Simulation summary

non-crystalline In-Zn oxide of metal composition In:Zn = 1:1, O atom (neighbours Zn at 1.95 Å (which has 4 O), Zn at 2.01 Å (4 O), In at 2.23 Å (4 O), In at 2.30 Å (7 O); 2.72 Å from the defect) at an O vacancy (charge +1; the missing O was bonded to 1 In and 3 Zn; nearest metals In at 1.7 Å, Zn at 2.2 Å, Zn at 2.4 Å, Zn at 2.9 Å and Zn at 3.3 Å) by r²SCAN (remark: not checked against measurements; a learned potential made the glass; it may ionize in a larger cell; this form is never the stable one in HSE06) => isotropic ¹⁷O hyperfine coupling -43.5 MHz, principal ¹⁷O hyperfine value (smallest in size) -32.7 MHz, principal ¹⁷O hyperfine value (middle in size) -32.9 MHz, principal ¹⁷O hyperfine value (largest in size) -64.9 MHz
non-crystalline In-Ga oxide of metal composition In:Ga = 1:5, O atom (neighbours Ga at 1.84 Å (which has 4 O), Ga at 1.86 Å (4 O), In at 2.13 Å (5 O); 5.37 Å from the defect) at an O vacancy holding one H (charge 0; as H on metal; the missing O was bonded to 3 Ga; nearest metals Ga at 1.7 Å, Ga at 1.8 Å, Ga at 2.2 Å, Ga at 3.4 Å and Ga at 3.5 Å) by LAK on r2SCAN geometries (remark: not checked against measurements; a learned potential made the glass; it may ionize in a larger cell; this form is never the stable one in HSE06) => isotropic ¹⁷O hyperfine coupling -122 MHz, principal ¹⁷O hyperfine value (smallest in size) -113 MHz, principal ¹⁷O hyperfine value (middle in size) -114 MHz, principal ¹⁷O hyperfine value (largest in size) -139 MHz
non-crystalline In–Ga–Zn oxide with [In]:[Ga]:[Zn] = 1:4:1, O atom (neighbours Ga at 1.87 Å (which has 4 O), Ga at 1.89 Å (3 O), Ga at 2.00 Å (4 O); 2.84 Å from the defect) at an O vacancy (charge +1; the missing O was bonded to 3 Ga; nearest metals Ga at 1.7 Å, Ga at 1.9 Å, Ga at 2.6 Å, Zn at 3.4 Å and Ga at 3.4 Å) by HSE06 on r2SCAN geometries (remark: not checked against measurements; a learned potential made the glass; this form is never the stable one in HSE06) => isotropic ¹⁷O hyperfine coupling -62.0 MHz, principal ¹⁷O hyperfine value (smallest in size) -44.0 MHz, principal ¹⁷O hyperfine value (middle in size) -44.0 MHz, principal ¹⁷O hyperfine value (largest in size) -98.0 MHz
non-crystalline In–Ga–Zn oxide with [In]:[Ga]:[Zn] = 3:1:1, O atom (neighbours Ga at 1.83 Å (which has 3 O), In at 2.10 Å (6 O), In at 2.21 Å (5 O); 3.01 Å from the defect) at an O vacancy (charge +1; the missing O was bonded to 2 In, 1 Ga and 1 Zn; nearest metals Ga at 1.6 Å, In at 2.2 Å, In at 2.3 Å, Zn at 2.6 Å and Ga at 3.2 Å) by LAK on r2SCAN geometries (remark: not checked against measurements; a learned potential made the glass; the structure isn't a minimum in HSE06; it may ionize in a larger cell; this form is never the stable one in HSE06) => isotropic ¹⁷O hyperfine coupling -45.8 MHz, principal ¹⁷O hyperfine value (smallest in size) -36.8 MHz, principal ¹⁷O hyperfine value (middle in size) -37.0 MHz, principal ¹⁷O hyperfine value (largest in size) -63.6 MHz
a-InGaZnO4 (cooling rate 270 K/ps), O atom (neighbours Ga at 1.81 Å (which has 3 O), Zn at 1.98 Å (4 O), In at 2.12 Å (5 O); 2.85 Å from the defect) at an O vacancy (charge +1; the missing O was bonded to 1 In, 1 Ga and 2 Zn; nearest metals Ga at 1.9 Å, In at 2.2 Å, Zn at 2.4 Å, Zn at 2.6 Å and Ga at 3.4 Å) by LAK on r2SCAN geometries (remark: not checked against measurements; a learned potential made the glass; this form is never the stable one in HSE06) => isotropic ¹⁷O hyperfine coupling -47.6 MHz, principal ¹⁷O hyperfine value (smallest in size) -36.8 MHz, principal ¹⁷O hyperfine value (middle in size) -37.3 MHz, principal ¹⁷O hyperfine value (largest in size) -68.8 MHz
amorphous In-Ga-Zn oxide (In:Ga:Zn = 2:1:2), O atom (neighbours In at 2.10 Å (which has 6 O), Zn at 2.17 Å (5 O), In at 2.29 Å (5 O), In at 2.35 Å (4 O); 2.88 Å from the defect) at an O vacancy (charge +1; the missing O was bonded to 2 In and 2 Zn; nearest metals In at 2.3 Å, In at 2.3 Å, Zn at 2.7 Å, Zn at 3.1 Å and In at 3.7 Å) by HSE06 on r2SCAN geometries (remark: not checked against measurements; a learned potential made the glass; it may ionize in a larger cell; this form is never the stable one in HSE06) => isotropic ¹⁷O hyperfine coupling -88.0 MHz, principal ¹⁷O hyperfine value (smallest in size) -79.0 MHz, principal ¹⁷O hyperfine value (middle in size) -80.0 MHz, principal ¹⁷O hyperfine value (largest in size) -106 MHz
non-crystalline In-Zn oxide of metal composition In:Zn = 1:5, O atom (neighbours Zn at 1.92 Å (which has 4 O), Zn at 1.99 Å (4 O), Zn at 2.01 Å (4 O), In at 2.21 Å (5 O); 2.47 Å from the defect) at interstitial H (charge 0; as H on metal; nearest metals Zn at 1.7 Å, Zn at 1.8 Å, Zn at 2.9 Å, Zn at 3.2 Å and Zn at 3.2 Å) by LAK on r2SCAN geometries (remark: a learned potential made the glass; this form is never the stable one in HSE06) => isotropic ¹⁷O hyperfine coupling -33.5 MHz, principal ¹⁷O hyperfine value (smallest in size) -17.8 MHz, principal ¹⁷O hyperfine value (middle in size) -18.1 MHz, principal ¹⁷O hyperfine value (largest in size) -64.4 MHz
non-crystalline Ga-Zn oxide of metal composition Ga:Zn = 1:5, O atom (neighbours Zn at 1.86 Å (which has 3 O), Zn at 1.91 Å (4 O), Zn at 1.97 Å (4 O); 2.17 Å from the defect) at an O vacancy holding one H (charge 0; as H on metal; the missing O was bonded to 1 Ga and 3 Zn; nearest metals Ga at 1.7 Å, Zn at 2.2 Å, Zn at 2.3 Å, Zn at 2.7 Å and Zn at 3.3 Å) by r²SCAN (remark: not checked against measurements; a learned potential made the glass; it may ionize in a larger cell; this form is never the stable one in HSE06) => isotropic ¹⁷O hyperfine coupling -37.6 MHz, principal ¹⁷O hyperfine value (smallest in size) -17.1 MHz, principal ¹⁷O hyperfine value (middle in size) -17.4 MHz, principal ¹⁷O hyperfine value (largest in size) -78.2 MHz